Computed values

DD-r²SCAN predicts that Mn_Ti in anatase (titanium(IV) oxide) (total spin moment of 3 μB in the 0 charge state and 4 μB in the -1 charge state) (remark: the host also self-traps holes; such values missed their lab check) has a PL FWHM (0 K, hole capture, initial charge -1) of 0.61 eV.

HISS gives Fe_Si in 3C-carborundum (F-43m) (total spin moment of 2 μB in the +2 charge state and 1 μB in the +1 charge state) (remark: the spin is unsure; such values missed their lab check) a free-to-bound emission linewidth at 0 K (electron capture in charge state +2) of 0.31 eV.

DD-r²SCAN gives the (Ti_Hf + H_i) complex in monoclinic hafnium(IV) oxide (μ_tot(q = +1) = 0 μB, μ_tot(q = 0) = 1 μB, q = +1 in a metastable atomic configuration) (remark: such values missed their lab check) a free-to-bound emission linewidth at 0 K (electron capture in charge state +1) of 0.60 eV.

DD-r²SCAN gives P_Al in wurtzite aluminium nitride (P63mc) (μ_tot(q = +1) = 1 μB, μ_tot(q = 0) = 0 μB, q = +1 in a metastable atomic configuration) (remark: one charge is never the lowest (negative U); such values missed their lab check) a free-to-bound emission linewidth at 0 K (electron capture in charge state +1) of 0.68 eV and a PL FWHM (0 K, hole capture, initial charge 0) of 0.59 eV.

HSE06 hybrid DFT predicts that Al_Y in C-type yttrium sesquioxide (Y sublattice position coordinated by 6 O atoms, mean separation 2.28 Å, total spin magnetization 0 μB (charge state 0), 1 μB (charge state -1)) (remark: the host also self-traps holes; such values missed their lab check) has a PL FWHM (0 K, hole capture, initial charge -1) of 0.55 eV.

HSE06 hybrid DFT gives the (C_Si + V_N) complex in beta-trisilicon tetranitride (N site with Si coordination number 3 and average bond distance 1.74 Å, supercell moment 0 μB for charge -1, 1 μB for charge -2, metastable atomic arrangement for charge -2) (remark: such values missed their lab check) a PL FWHM (0 K, hole capture, initial charge -2) of 0.57 eV.

HISS predicts that Ti_Hf in HfZrO4 (hafnium zirconate) (Pc) (total spin moment of 1 μB in the -1 charge state and 2 μB in the -2 charge state) (remark: the host also self-traps holes; such values missed their lab check) has a PL FWHM (0 K, hole capture, initial charge -2) of 0.60 eV.

HSE06 hybrid DFT gives the (C_O + F_O) complex in α-quartz silicon(IV) oxide (P3221) (total spin moment of 0 μB in the +3 charge state and 1 μB in the +2 charge state) (remark: one charge is never the lowest (negative U); the pair isn't bound at some charges; an unsure charge correction; such values missed their lab check) a free-to-bound emission linewidth at 0 K (electron capture in charge state +3) of 0.77 eV.

r2SCAN meta-GGA gives the (Ca_Ga + Cd_Ga) complex in wurtzite gallium mononitride (total spin moment of 0 μB in the 0 charge state and 1 μB in the -1 charge state) (remark: the spin is unsure; may be a broken-symmetry spin state; depends on the cell's size; such values missed their lab check) a free-to-bound emission linewidth at 0 K (electron capture in charge state 0) of 0.28 eV.

HSE06 hybrid DFT gives Li on C's site in C (Fd-3m) (net spin 2 μB at charge -1 and 1 μB at charge -2) (remark: such values missed their lab check) a PL FWHM (0 K, hole capture, initial charge -2) of 0.24 eV.

DD-r²SCAN gives Bi on Si's site next to Bi on Si's site in diamond cubic Si (Fd-3m) (net spin 0 μB at charge +2 and 1 μB at charge +1) (remark: one charge is never the lowest (negative U); the pair isn't bound at some charges; such values missed their lab check) a free-to-bound emission linewidth at 0 K (electron capture in charge state +2) of 0.03 eV and a PL FWHM (0 K, hole capture, initial charge +1) of 0.05 eV.

HSE06 hybrid DFT gives the (As_Ga + V_Ga) complex in zinc-blende gallium monoarsenide (total spin moment of 0 μB in the -1 charge state and 1 μB in the -2 charge state) (remark: such values missed their lab check) a PL FWHM (0 K, hole capture, initial charge -2) of 0.13 eV.

HSE06 hybrid DFT gives N_O in zircon-type ZrSiO4 (μ_tot(q = +2) = 1 μB, μ_tot(q = +1) = 0 μB, q = +2 in a metastable atomic configuration) (remark: one charge is never the lowest (negative U); the same atoms are lower as another defect; such values missed their lab check) a free-to-bound emission linewidth at 0 K (electron capture in charge state +2) of 0.67 eV.

DD-r²SCAN predicts that Os on Sn's site in rutile SnO2 (P42/mnm) (net spin 1 μB at charge +3 and 0 μB at charge +2) (remark: a lower electronic state was found; such values missed their lab check) has a free-to-bound emission linewidth at 0 K (electron capture in charge state +3) of 0.46 eV.

r2SCAN meta-GGA predicts that a vacancy of As in cubic BAs (F-43m) (net spin 1 μB at charge 0 and 0 μB at charge -1) (remark: the same atoms are lower as another defect; the spin is unsure; may be a broken-symmetry spin state; such values missed their lab check) has a free-to-bound emission linewidth at 0 K (electron capture in charge state 0) of 0.09 eV and a PL FWHM (0 K, hole capture, initial charge -1) of 0.10 eV.

DD-r²SCAN gives the (Li_Ga + H_i) complex in beta-gallium sesquioxide (C2/m) (Ga sublattice position coordinated by 4 O atoms, mean separation 1.84 Å, total spin magnetization 2 μB (charge state +1), 1 μB (charge state 0)) (remark: such values missed their lab check) a free-to-bound emission linewidth at 0 K (electron capture in charge state +1) of 0.63 eV.